First-principles data

Compound	Space group	Functional	Remark	Result
Zr6Ti4Al3Sb3(10-10) surface	No. 189	r²SCAN	-	work function 4.49 eV
Hf6InN(10-11) surface	No. 148	r²SCAN	-	surface energy 1.95 J/m²
Hg3SeS2(021) surface	No. 9	r2SCAN+rVV10	-	surface energy 0.46 J/m²
MnFePd6	No. 123	r²SCAN	-	shear modulus 67 GPa; Young's modulus 177 GPa
TbMnO3	Pnma	r²SCAN	4f moments left out	net magnetic moment 0.00 μB per atom
Ba3NiTa2O9	No. 164	HSE06	-	calculated band gap 4.93 eV
Ba3La8PtF32	P1	PBE0	-	formation energy -4.06 eV per atom
PrMnO4	No. 141	r2SCAN+rVV10	-	formation energy -2.63 eV per atom